First-principles data

With LAK, we obtain for Si2GeGa [Cm] a density of states within about 0.2 eV of the Fermi level of 0.221 states/eV per atom.
With r2SCAN, we obtain for orthorhombic Nb₂Pd₃ [Immm] (+3% uniaxial strain along [010], other dimensions held) a density of states within about 0.2 eV of the Fermi level of 0.721 states/eV per atom, an energy relative to the unstrained cell of 12.63 meV/atom and a uniaxial stress, positive in tension of 8.205 GPa.
Calculations on tetragonal CaPt₂Sn [P4/mmm] with HSE06 yield a density of states within about 0.2 eV of the Fermi level of 0.338 states/eV per atom, a mean Fermi velocity of 8.436 10⁵ m/s, a shear modulus (Hill average) of 24.46 GPa, a Young's modulus (Hill average) of 68.46 GPa, an elastic constant C11 of 162.8 GPa and an elastic constant C12 of 74.94 GPa.
Calculations on tetragonal ScRhPt₂ [P4/mmm] with r2SCAN yield a density of states within about 0.2 eV of the Fermi level of 0.803 states/eV per atom and a mean Fermi velocity of 4.468 10⁵ m/s.
Calculations on tetragonal CsRbCd₂Bi₂ [P4mm] (on the lattice of CsRbMg2Bi2) with r2SCAN+SOC yield a density of states within about 0.2 eV of the Fermi level of 0.103 states/eV per atom.
Calculations on tetragonal PdFeOTe [P4/nmm] with mBEEF (remark: doubtful: it relaxed to a cell whose proportions differ from the given one's by over 8%) yield a density of states within about 0.2 eV of the Fermi level of 0.415 states/eV per atom, a spin polarisation near the Fermi level of -33.20 % and a largest spin moment on one atom of 3.818 μB.
With HISS, we obtain for tetragonal Pd₃Au [I4/mmm] (at 4 GPa) (remark: doubtful: it relaxed to a cell whose proportions differ from the given one's by over 8%) a density of states within about 0.2 eV of the Fermi level of 0.654 states/eV per atom and a mean Fermi velocity of 5.330 10⁵ m/s.
With mBEEF, we obtain for orthorhombic MnFe₂ [Cmcm] (+2.4% biaxial strain in the (100) plane, other dimensions held) a density of states within about 0.2 eV of the Fermi level of 1.248 states/eV per atom.
With PBEsol, we obtain for CrCu5 [P4/mmm] (remark: not the ground state; doubtful) a density of states within about 0.2 eV of the Fermi level of 0.507 states/eV per atom, a shear modulus (Hill average) of 66.19 GPa, a Young's modulus (Hill average) of 177.6 GPa, an elastic constant C11 of 325.8 GPa, an elastic constant C12 of 88.62 GPa and an elastic constant C13 of 148.9 GPa.
Calculations on orthorhombic MoPt₃ [Pmmn] (+1.6% biaxial strain in the (100) plane) with OFR2 yield a density of states within about 0.2 eV of the Fermi level of 0.737 states/eV per atom, an energy relative to the unstrained cell of 11.74 meV/atom and a mean in-plane stress, positive in tension of 7.524 GPa.
Calculations on CoRh4Al5 [P4/m] with HSE06 yield a density of states within about 0.2 eV of the Fermi level of 0.203 states/eV per atom.
With PBEsol+SOC, we obtain for Ce2O2Se [P-3m1] a density of states within about 0.2 eV of the Fermi level of 2.195 states/eV per atom, a largest spin moment on one atom of 0.812 μB and a largest orbital moment on one atom, in size of 0.670 μB.